DFT results

r²SCAN predicts that an O atom (bonded to 1 Ga and 3 Zn; 2.68 Å from the defect) at an O vacancy holding two H (charge 0; as two H on metals; the missing O was bonded to 2 Ga and 1 Zn; nearest metals Ga at 1.7 Å, Zn at 1.9 Å, Ga at 2.9 Å, Zn at 3.4 Å and Zn at 3.6 Å) in Ga-Zn-O in the amorphous phase (Ga:Zn at. ratio 1:5) (remark: such values missed their lab check; a learned potential made the glass; includes a lasting rearrangement of the glass) has a quadrupole coupling C_Q of ¹⁷O of 4.22 MHz and a field-gradient asymmetry η of 0.83. LAK on r2SCAN geometries predicts that an O atom (bonded to 2 In and 2 Zn; to 1 In and 3 Zn without the defect; 3.00 Å from the defect) at interstitial H (charge -1; as H on metal; nearest metals Zn at 1.6 Å, Zn at 1.7 Å, In at 2.6 Å, Ga at 2.9 Å and Zn at 3.2 Å) in a-InGaZnO (In:Ga:Zn = 2:1:1) (remark: such values missed their lab check; a learned potential made the glass; usually not the lowest form at this charge; includes a lasting rearrangement of the glass; the sign means little, as η is near 1) has a quadrupole coupling C_Q of ¹⁷O of -1.84 MHz. HSE06 on r2SCAN geometries predicts that an O atom (bonded to 3 In and 1 Zn; 2.61 Å from the defect) at an O vacancy (charge 0; the missing O was bonded to 1 In and 2 Ga; nearest metals Ga at 1.4 Å, Ga at 1.5 Å, In at 2.3 Å, In at 3.3 Å and In at 3.7 Å) in amorphous InGaZnO4 quenched at 270 K/ps (remark: such values missed their lab check; a learned potential made the glass; includes a lasting rearrangement of the glass) has a quadrupole coupling C_Q of ¹⁷O of -2.79 MHz. r²SCAN predicts that an O atom (bonded to 1 In, 1 Ga and 2 Zn; 3.90 Å from the defect) at interstitial H (charge -1; as H on metal; nearest metals Zn at 1.8 Å, In at 1.8 Å, Ga at 2.5 Å, Ga at 3.1 Å and In at 3.2 Å) in a-InGaZnO (In:Ga:Zn = 2:2:1) (remark: such values missed their lab check; a learned potential made the glass; usually not the lowest form at this charge) has a quadrupole coupling C_Q of ¹⁷O of -2.35 MHz and a field-gradient asymmetry η of 0.81. HSE06 on r2SCAN geometries predicts that an O atom (bonded to 1 Ga and 2 Zn; 3.20 Å from the defect) at an O vacancy (charge +2; the missing O was bonded to 2 Ga and 1 Zn; nearest metals Zn at 1.9 Å, Ga at 2.2 Å, Zn at 2.5 Å, Zn at 2.6 Å and Ga at 2.9 Å) in a-InGaZnO (In:Ga:Zn = 1:1:2) (remark: such values missed their lab check; a learned potential made the glass; includes a lasting rearrangement of the glass) has a quadrupole coupling C_Q of ¹⁷O of 5.50 MHz. LAK on r2SCAN geometries gives an O atom (bonded to 4 In; 2.34 Å from the defect) at interstitial H (charge -1; as a hydroxyl; nearest metals In at 2.5 Å, In at 2.5 Å, In at 2.6 Å, In at 2.8 Å and In at 2.8 Å) in glassy In2O3 (remark: such values missed their lab check; a learned potential made the glass; it may ionize in a larger cell; metals trap two of the electrons, and in HSE06 such forms are almost never as stable as charge +1; includes a lasting rearrangement of the glass) a quadrupole coupling C_Q of ¹⁷O of 3.78 MHz. LAK on r2SCAN geometries gives an O atom (bonded to 2 Ga and 1 Zn; 2.78 Å from the defect) at interstitial H (charge -1; as a hydroxyl; nearest metals Zn at 2.3 Å, Ga at 2.5 Å, Ga at 2.5 Å, Zn at 2.6 Å and Zn at 2.8 Å) in amorphous In-Ga-Zn oxide (In:Ga:Zn = 2:1:2) (remark: such values missed their lab check; a learned potential made the glass; metals trap two of the electrons, and in HSE06 such forms are almost never as stable as charge +1) a quadrupole coupling C_Q of ¹⁷O of 4.94 MHz. HSE06 on r2SCAN geometries gives an O atom (bonded to 3 Ga; 3.28 Å from the defect) at interstitial H (charge -1; as a hydroxyl; nearest metals In at 2.4 Å, Ga at 2.5 Å, In at 2.5 Å, In at 2.7 Å and Ga at 3.0 Å) in In-Ga-O in the amorphous phase (In:Ga at. ratio 1:1) (remark: such values missed their lab check; a learned potential made the glass; metals trap two of the electrons, and in HSE06 such forms are almost never as stable as charge +1; includes a lasting rearrangement of the glass) a quadrupole coupling C_Q of ¹⁷O of 5.67 MHz. LAK on r2SCAN geometries predicts that an O atom (bonded to 2 In and 1 Zn; 3.08 Å from the defect) at an O vacancy (charge 0; the missing O was bonded to 3 In; nearest metals In at 1.6 Å, In at 2.0 Å, In at 2.3 Å, In at 3.6 Å and In at 3.6 Å) in In-Zn-O in the amorphous phase (In:Zn at. ratio 2:1) (remark: such values missed their lab check; a learned potential made the glass; it may ionize in a larger cell) has a quadrupole coupling C_Q of ¹⁷O of 4.29 MHz. LAK on r2SCAN geometries gives an O atom (bonded to 3 Ga; 3.91 Å from the defect) at interstitial H (charge +1; as a hydroxyl; nearest metals Ga at 2.4 Å, Ga at 2.5 Å, Ga at 2.6 Å, Ga at 2.7 Å and Ga at 3.2 Å) in amorphous Ga2O3 (remark: such values missed their lab check; a learned potential made the glass) a quadrupole coupling C_Q of ¹⁷O of 4.61 MHz. r²SCAN predicts that an O atom (bonded to 1 Ga and 3 Zn; 3.22 Å from the defect) at an O vacancy holding two H (charge +2; as one H on metal and a hydroxyl; the missing O was bonded to 1 In and 2 Ga; nearest metals Ga at 1.6 Å, Ga at 2.0 Å, In at 2.6 Å, Ga at 3.2 Å and Ga at 3.3 Å) in a-InGaZnO (In:Ga:Zn = 1:4:1) (remark: such values missed their lab check; a learned potential made the glass) has a quadrupole coupling C_Q of ¹⁷O of -2.15 MHz and a field-gradient asymmetry η of 0.53. LAK on r2SCAN geometries predicts that an O atom (bonded to 1 Ga and 2 Zn; to 1 In, 1 Ga and 2 Zn without the defect; 2.64 Å from the defect) at interstitial H (charge +1; as a hydroxyl; nearest metals Zn at 2.4 Å, Zn at 2.5 Å, In at 2.6 Å, Zn at 2.7 Å and Zn at 3.0 Å) in a-InGaZnO (In:Ga:Zn = 1:3:2) (remark: such values missed their lab check; a learned potential made the glass) has a quadrupole coupling C_Q of ¹⁷O of 4.16 MHz. LAK on r2SCAN geometries gives an O atom (bonded to 4 In; 2.88 Å from the defect) at an O vacancy holding one H (charge +1; as H on metal; the missing O was bonded to 2 In, 1 Ga and 1 Zn; nearest metals Ga at 1.8 Å, In at 2.1 Å, Zn at 2.5 Å, In at 2.5 Å and In at 3.6 Å) in a-InGaZnO (In:Ga:Zn = 2:3:1) (remark: such values missed their lab check; a learned potential made the glass) a quadrupole coupling C_Q of ¹⁷O of -2.11 MHz. HSE06 on r2SCAN geometries predicts that an O atom (bonded to 2 In and 2 Zn; to 3 In and 2 Zn without the defect; 3.66 Å from the defect) at interstitial H (charge -1; as a hydroxyl; nearest metals Ga at 2.4 Å, Ga at 2.6 Å, Zn at 2.6 Å, In at 2.7 Å and In at 2.8 Å) in a-InGaZnO (In:Ga:Zn = 5:1:3) (remark: such values missed their lab check; a learned potential made the glass; it may ionize in a larger cell; metals trap two of the electrons, and in HSE06 such forms are almost never as stable as charge +1; includes a lasting rearrangement of the glass; the sign means little, as η is near 1) has a quadrupole coupling C_Q of ¹⁷O of 1.99 MHz. HSE06 on r2SCAN geometries predicts that an O atom (bonded to 4 In; to 3 In without the defect; 3.68 Å from the defect) at interstitial H (charge +1; as a hydroxyl; nearest metals In at 2.7 Å, In at 2.7 Å, In at 2.8 Å, In at 2.8 Å and In at 2.9 Å) in amorphous In-Ga-Zn oxide (In:Ga:Zn = 10:1:1) (remark: such values missed their lab check; a learned potential made the glass) has a quadrupole coupling C_Q of ¹⁷O of 1.67 MHz. r2SCAN with semicore states gives an O atom (bonded to 4 Zn at 1.94 to 2.00 Å) (the lower in coupling of 2 such) in amorphous Ga-Zn oxide (Ga:Zn = 1:2) (defect-free, quenched sample 2) (remark: such values missed their lab check; a learned potential made the glass) a quadrupole coupling C_Q of ¹⁷O of -2.22 MHz. r²SCAN predicts that an O atom (bonded to 2 Ga and 1 Zn; 4.00 Å from the defect) at an O vacancy holding two H (charge 0; as two H on metals; the missing O was bonded to 4 Zn; nearest metals Zn at 1.9 Å, Zn at 2.0 Å, Zn at 2.1 Å, Zn at 2.1 Å and Zn at 3.7 Å) in a-InGaZnO (In:Ga:Zn = 1:1:4) (remark: such values missed their lab check; a learned potential made the glass; includes a lasting rearrangement of the glass) has a quadrupole coupling C_Q of ¹⁷O of 5.18 MHz and a field-gradient asymmetry η of 0.10. LAK on r2SCAN geometries predicts that an O atom (bonded to 1 In and 3 Zn; 3.33 Å from the defect) at interstitial H (charge -1; as a hydroxyl; nearest metals Zn at 2.3 Å, Zn at 2.5 Å, Zn at 2.7 Å, In at 2.7 Å and In at 2.8 Å) in a-InGaZnO (In:Ga:Zn = 4:2:3) (remark: such values missed their lab check; a learned potential made the glass; it may ionize in a larger cell; metals trap two of the electrons, and in HSE06 such forms are almost never as stable as charge +1; the sign means little, as η is near 1) has a quadrupole coupling C_Q of ¹⁷O of 2.63 MHz. LAK on r2SCAN geometries gives an O atom (bonded to 2 In and 1 Zn at 1.93 to 2.09 Å) in In-Zn-O in the amorphous phase (In:Zn at. ratio 5:1) (defect-free, quenched sample 2) (remark: such values missed their lab check; a learned potential made the glass) a quadrupole coupling C_Q of ¹⁷O of 4.20 MHz. LAK on r2SCAN geometries predicts that an O atom (bonded to 2 In and 2 Zn; 3.44 Å from the defect) at an O vacancy (charge +2; the missing O was bonded to 1 In and 3 Zn; nearest metals Zn at 2.0 Å, Zn at 2.3 Å, In at 2.6 Å, Zn at 2.7 Å and Zn at 3.3 Å) in In-Zn-O in the amorphous phase (In:Zn at. ratio 1:3) (remark: such values missed their lab check; a learned potential made the glass) has a quadrupole coupling C_Q of ¹⁷O of -1.75 MHz. r2SCAN with semicore states predicts that an O atom (bonded to 1 Ga and 2 Zn at 1.84 to 1.97 Å) in a-InGaZnO (In:Ga:Zn = 1:2:1) (defect-free, quenched sample 2) (remark: such values missed their lab check; a learned potential made the glass) has a quadrupole coupling C_Q of ¹⁷O of 5.16 MHz. HSE06 on r2SCAN geometries predicts that an O atom (bonded to 2 In and 2 Zn at 2.00 to 2.15 Å) in In-Zn-O in the amorphous phase (In:Zn at. ratio 1:1) (defect-free, quenched sample 4) (remark: such values missed their lab check; a learned potential made the glass) has a quadrupole coupling C_Q of ¹⁷O of 2.42 MHz. HSE06 on r2SCAN geometries predicts that an O atom (bonded to 1 In and 3 Zn at 1.97 to 2.12 Å) in In-Zn-O in the amorphous phase (In:Zn at. ratio 1:2) (defect-free, quenched sample 1) (remark: such values missed their lab check; a learned potential made the glass) has a quadrupole coupling C_Q of ¹⁷O of -2.00 MHz. HSE06 on r2SCAN geometries gives an O atom (bonded to 2 In and 2 Zn; 2.82 Å from the defect) at an O vacancy holding one H (charge +1; as H on metal; the missing O was bonded to 2 In and 1 Zn; nearest metals Zn at 1.8 Å, In at 2.0 Å, In at 2.3 Å, In at 3.3 Å and Zn at 3.5 Å) in a-InGaZnO (In:Ga:Zn = 2:1:3) (remark: such values missed their lab check; a learned potential made the glass) a quadrupole coupling C_Q of ¹⁷O of -2.04 MHz.